Mg8IrBi2 (space group C2/m) was studied in r2SCAN, where its enthalpy of formation equals -0.2 eV/atom.

orthorhombic InPdBa (space group No. 57) was studied in r2SCAN, where its enthalpy of formation equals -0.7 eV/atom.

Mn2Fe7 (space group P-3m1) was studied in r2SCAN, where its enthalpy of formation equals 0.1 eV/atom.

Within r²SCAN+U, triclinic CaV2P4O14 (space group No. 2) is found to have an enthalpy of formation of -2.7 eV/atom.

Within r2SCAN, tetragonal InCuRh2 (space group No. 123) is found to have an enthalpy of formation of -0.2 eV/atom.

SrTiOsO6 (space group C2) was studied in r2SCAN, where its enthalpy of formation equals -2.4 eV/atom.

triclinic Mn2KO4 (space group No. 2) was studied in r²SCAN+U, where its enthalpy of formation equals -2.0 eV/atom.

Within r2SCAN, orthorhombic KLiWO4·H2O (space group No. 61) is found to have an enthalpy of formation of -2.0 eV/atom.

cubic ZrNiSr2O6 (space group No. 225) was studied in r²SCAN+U, where its enthalpy of formation equals -2.7 eV/atom.

orthorhombic Al5Pt4La2 (space group No. 69) was studied in r2SCAN, where its enthalpy of formation equals -1.1 eV/atom.

monoclinic SnCeNa2Se4 (space group No. 10) was studied in r²SCAN+rVV10, where its enthalpy of formation equals -1.4 eV/atom.

Within r²SCAN+rVV10, orthorhombic Bi2PdBa (space group No. 65) is found to have an enthalpy of formation of -0.7 eV/atom.

Au2InBi (space group Pmmn) was studied in r2SCAN, where its enthalpy of formation equals -0.2 eV/atom.

Within r2SCAN, KNaPbF6 (space group P-31c) is found to have an enthalpy of formation of -2.6 eV/atom.

hexagonal Zn3PtY3Ge2 (space group No. 189) was studied in r2SCAN, where its enthalpy of formation equals -0.9 eV/atom.

Within r2SCAN, ZrMnAu6 (space group C2/m) is found to have an enthalpy of formation of -0.4 eV/atom.

Within r2SCAN, orthorhombic Ag3Ca2Ba3 (space group No. 63) is found to have an enthalpy of formation of -0.2 eV/atom.

monoclinic TiBaSe3 (space group No. 12) was studied in r²SCAN+rVV10, where its enthalpy of formation equals -1.8 eV/atom.

Within r2SCAN, hexagonal Sn2GaHf6 (space group No. 189) is found to have an enthalpy of formation of -0.4 eV/atom.

tetragonal Pt5PdLa8 (space group No. 82) was studied in r2SCAN, where its enthalpy of formation equals -1.0 eV/atom.

hexagonal SnMn3Zr2 (space group No. 194) was studied in r2SCAN, where its enthalpy of formation equals -0.3 eV/atom.

RbBeSbTe3 (space group P21/m) was studied in r²SCAN+rVV10, where its enthalpy of formation equals -0.5 eV/atom.

tetragonal Zn2Ni3Nb (space group No. 123) was studied in r2SCAN, where its enthalpy of formation equals -0.2 eV/atom.

Within r2SCAN, tetragonal ordered SrIn0.5Ga3.5 (space group No. 115) is found to have an enthalpy of formation of -0.5 eV/atom.